β-silicon nitride, Cr-for-Si substitution, overall spin moment 2 μB when the defect charge is 0, 3 μB when it is -1
functional: r2SCAN meta-GGA
ΔQ in the one-dimensional configuration coordinate diagram (0/-1): 1.21 amu^½ Å
ΔR_max between charge states 0 and -1: 0.12 Å

OH-terminated amorphous SiO2 (4.1 OH nm⁻²), reaction O-H* + Hf(MeCp)2Me(OMe) → O-Hf(MeCp)2Me* + MeOH (Hf(MeCp)2Me(OMe) = methoxo(methyl)bis(methylcyclopentadienyl)hafnium) at a full inhibitor layer of trimethoxy(propyl)silane (bound by Si(nPr)(OMe)3 + H* → SiC5H13O2* + CH4O; 2.8 per nm²), less one molecule per cell,, slab cell with a surface area of 1.45 nm²
functional: optB88-vdW//r2SCAN+rVV10
remark: not checked against measurements; one patch of a glass that a learned potential made; the slab has a lower form
ΔE‡ relative to the separated reactants: -0.31 eV
barrier height measured from the adsorbed state: 0.89 eV
increase in TS energy caused by the inhibitor, relative to the uninhibited surface, each at its best site: 0.86 eV
energy of the separated products relative to the separated reactants: -0.30 eV

o-Hf0.5Zr0.5O2(100) on a-SiO2, O atom (bonded to 2 Hf at 2.08 to 2.23 Å and 2 Zr at 2.14 to 2.27 Å; 2.6 Å from the defect's centre; 5.1 Å into the orthorhombic Hf0.5Zr0.5O2 from the interface) at an O vacancy (charge +2; 5.7 Å into the orthorhombic Hf0.5Zr0.5O2 from the interface) in a stack
functional: r2SCAN ΔSCF on HSE06 geometries
remark: atoms' shifts narrowly missed their lab check; one small model of the interface; the alloy is an ordered stand-in; atoms move off their sites; the defect has rebonded away from its first site
change in the same atom's O 1s binding energy on introducing the defect: 0.39 eV

substitutional Al on the Hf site in the W(001)/orthorhombic Hf0.5Zr0.5O2/W(001) stack, 6-fold O-coordinated site in o-Hf0.5Zr0.5O2, 3.1 Å from the outer electrode plane at interface 1, 7.5×10¹³ cm⁻²
functional: GGA-PBEsol
remark: one site in one model; not checked against measurements
ΔEf at the electrode EF, fcc Al and hcp Hf as chemical-potential references: 2.11 eV